Simulation summary

| Crystal | System | Theory | Remark | Result |
|---|---|---|---|---|
| SiO2 on a 4H-SiC(1-100) substrate | O vacancy (charge +1; spin moment 1 μB; 4.6 Å into the amorphous SiO2 from the interface; nearest its centre are Si at 2.1 Å, O at 2.7 Å and O at 2.8 Å) in a stack | PBEsol on HSE06 geometries | atoms' shifts narrowly missed their lab check; one small model of the interface; atoms move off their sites | initial-state Si 2p BE with the defect minus that without it, for one atom 3.8 Å from the defect center 0.05 eV; initial-state O 1s BE with the defect minus that without it, for one atom 3.8 Å from the defect center 0.68 eV; initial-state O 1s core-level shift (CLS) in binding energy due to the defect for a single atom at 3.9 Å from its centre (lower in value of 2 inequivalent sites there) 0.27 eV; defect-induced O 1s XPS binding energy shift in the initial-state approximation for the one atom of the higher-valued of 2 types located 3.9 Å from the center of the defect 0.65 eV; initial-state Si 2p BE with the defect minus that without it, for one atom 3.9 Å from the defect center 0.94 eV |
| SiI3OC(CH3)(CHC(CH3)(O))* → SiI2OC(CH3)(CHC(CH3)(O))* + I* on Co/Si-terminated CoSi2(110) | - | optB88-vdW//rev-vdW-DF2 | not checked against measurements; a lower, chelated state may have been missed | energy change of the surface reaction, each species adsorbed on its own -1.40 eV |